First-principles data

| Crystal | Symmetry | Case | Method | Calculated HOMO-LUMO energy gap ΔEHL [eV] |
|---|---|---|---|---|
| Ba₂GeBi₂ | No. 12 | Sr incorporated on the Ba sublattice (10-fold site), substitution level 1/12 | GGA-PBEsol | 0.000 |
| monoclinic ZnP₂ | - | Re incorporated on the Zn sublattice (site 1 of 2), substitution level 1/8 | GGA-PBEsol | 0.000 |